We ran r²SCAN on Zr9In2Sn [P4/mmm] and found that its elastic constant C11 is 141 GPa, its elastic constant C12 is 82.8 GPa, its elastic constant C13 is 82.2 GPa, its elastic constant C33 is 141 GPa, its elastic constant C44 is 77.0 GPa and its elastic constant C66 is 76.4 GPa.
We ran r²SCAN on Sr3Pt3Al2 [Pnma] and found that its Pt–Al nearest-neighbor distance is 2.48 angstrom and its Sr–Pt nearest-neighbor distance is 2.99 angstrom.
When Ag3SnF8 [C222] is calculated with r²SCAN, the F 2p electron count per atom (filled states) is 5.6 and the centroid of the occupied F 2p PDOS (EF = 0) is -4.37 eV.
We ran r²SCAN on Zr12AuAl3 [P4/mmm] and found that its heat of formation is -0.30 eV per atom.
When KMnCrSe3 [P21/m] is calculated with HSE, the calculated VBM–CBM gap is 1.87 eV.
When HfNiRh2 [P4/mmm] is calculated with r²SCAN, the Hf 5d contribution to N(EF) in states per eV per Hf atom is 0.36, the Ni 3d contribution to N(EF) in states per eV per Ni atom is 0.75 and the Rh 4d contribution to N(EF) in states per eV per Rh atom is 0.75.
We ran r²SCAN on Ca3Ni2Ga9 [Immm] and found that its Ca 3d contribution to N(EF) in states per eV per Ca atom is 0.30, its Ni 3d contribution to N(EF) in states per eV per Ni atom is 0.57, its Ga 4s contribution to N(EF) in states per eV per Ga atom is 0.029 and its Ga 4p contribution to N(EF) in states per eV per Ga atom is 0.26.
We ran r²SCAN+U+rVV10 on FrTlMnCl4 [P21/m] and found that its maximum spin moment within an atomic sphere is 4.28 μ_B.
We ran r²SCAN on Sr2PdZn4Ga3 [P-4m2] and found that its wavelength of the dip in R(λ) is 610 nm and its reflectance at the local minimum of the reflection spectrum is 60 %.
When eta-carbide-type Zr4Pt2O is calculated with r²SCAN, the ε2 at 3 eV excluding the intraband (Drude) term is 15 and the ε2 at 5 eV excluding the intraband (Drude) term is 9.4.
When NbCo4In [F-43m] is calculated with r²SCAN, the Nb 4d contribution to N(EF) in states per eV per Nb atom is 0.36, the Co 3d contribution to N(EF) in states per eV per Co atom is 1.27, the In 5s contribution to N(EF) in states per eV per In atom is 0.011 and the In 5p contribution to N(EF) in states per eV per In atom is 0.091.
We ran r²SCAN on Rb3Na2ReO6 [C2/m] and found that its calculated direct band gap with SOC is 2.71 eV.